{"compound": "Ag11AlTcO4(PO4)3", "space_group": "P1", "method": "r2SCAN", "net magnetic moment μ [Bohr magnetons per atom]": 0.0}
{"compound": "orthorhombic FLaO", "space_group": "No. 62", "method": "r2SCAN", "net magnetic moment μ [Bohr magnetons per atom]": 0.0}
{"compound": "rhombohedral LiS4TlZr2", "space_group": "No. 166", "method": "r2SCAN", "net magnetic moment μ [Bohr magnetons per atom]": 0.0}
{"compound": "monoclinic BiMn3Pd6", "space_group": "No. 11", "method": "r2SCAN", "net magnetic moment μ [Bohr magnetons per atom]": 0.0}
{"compound": "rhombohedral Al3Ir5Mg3Os3Sn5Ta8", "space_group": "No. 160", "method": "r2SCAN", "net magnetic moment μ [Bohr magnetons per atom]": 0.0}
{"compound": "hexagonal B3CdIr6Sn2", "space_group": "No. 189", "method": "r2SCAN", "net magnetic moment μ [Bohr magnetons per atom]": 0.0}
{"compound": "orthorhombic NiO4Se", "space_group": "No. 63", "method": "r2SCAN+rVV10", "net magnetic moment μ [Bohr magnetons per atom]": 0.0}
{"compound": "monoclinic Ag2Cl8MgSn2", "space_group": "No. 5", "method": "r2SCAN+rVV10", "net magnetic moment μ [Bohr magnetons per atom]": 0.0}
{"compound": "tetragonal AlBaLa5N2Sn", "space_group": "No. 123", "method": "r2SCAN", "net magnetic moment μ [Bohr magnetons per atom]": 0.0}
{"compound": "Y6Nb21C26", "space_group": "Fm-3m", "method": "r2SCAN", "net magnetic moment μ [Bohr magnetons per atom]": 0.0}
{"compound": "monoclinic Al3Ba20Ca20Mg18P39", "space_group": "No. 8", "method": "LAK", "net magnetic moment μ [Bohr magnetons per atom]": 0.0}
{"compound": "monoclinic O11Ti5Tl2", "space_group": "No. 11", "method": "r2SCAN+U", "net magnetic moment μ [Bohr magnetons per atom]": 0.0}